At the PBEsol level, monoclinic cesium lead zinc sulfide Cs2PbZn2S4 (space group C2/m, no. 12) shows a harmonic average of the effective mass of holes over crystal directions of 1.135 mₑ, a Voigt–Reuss–Hill shear modulus of 18.24 GPa, a Young's modulus E in the Hill approximation of 45.70 GPa, a Poisson's ratio (Voigt–Reuss–Hill average) of 0.253 and a longitudinal sound velocity v_l (polycrystalline) of 3.304 km/s.

At the SOGGA level, tetragonal yttrium scandium indium nitride YSc2InN4 (space group P4/mmm, no. 123) shows a Voigt–Reuss–Hill shear modulus of 131.6 GPa, a Young's modulus E in the Hill approximation of 321.1 GPa, a single-crystal elastic constant C11 of 362.1 GPa, a single-crystal elastic constant C12 of 105.1 GPa and a single-crystal elastic constant C13 of 107.1 GPa.

At the BEEF-vdW level, orthorhombic intermetallic Cu2Ni (space group Cmcm, no. 63) shows a mean atomic volume of 11.8 A^3/atom.

At the HISS level, rhombohedral aluminum vanadium oxide AlV3O6 (space group R3, no. 146) (remark: not the ground state) shows a magnetic moment per atom of 0.60 μB/atom.

At the HSE06 level, monoclinic dialuminum trisulfide (space group C2/m, no. 12) shows a calculated VBM–CBM gap of 2.66 eV. As measured, Al2S3 (α, P61) has a band gap of 4.1 eV (300 K).

According to PBEsol, rhombohedral Ga3Al2AsSb4 (space group R3m, no. 160) has a mean atomic volume of 27.6 A^3/atom.

At the BEEF-vdW level, SrCa3Cu (space group Pm-3m) shows a lowest optical-branch frequency at the BZ center (negative for an imaginary mode) of 50.57 cm⁻¹.

According to PBEsol, kesterite CZGeS (-3% (110) biaxial strain) has a lowest optical-branch frequency at the BZ center (negative for an imaginary mode) of 71.01 cm⁻¹.

At the r2SCAN level, monoclinic cadmium tin sulfide CdSnS2 (space group C2/m, no. 12) shows a mean atomic volume of 22.4 A^3/atom.

According to r2SCAN, rhombohedral In2Al3As3P2 (space group R3m, no. 160) has a lowest optical-branch frequency at the BZ center (negative for an imaginary mode) of 43.39 cm⁻¹.

According to r2SCAN, BaSi2 (space group P4332) (+1.5% uniaxial strain along [001], other dimensions held) has a lowest optical-branch frequency at the BZ center (negative for an imaginary mode) of 56.46 cm⁻¹.

According to BEEF-vdW, hexagonal intermetallic RhSn (space group P6_3/mmc, no. 194) (remark: doubtful) has a ⟨v_F⟩ of 7.614 10⁵ m/s.